Task: estimate the r2SCAN result for Ce1 Ga1 H1 Ir1 in P4/nmm.
Answer: energy of formation -0.75 eV per atom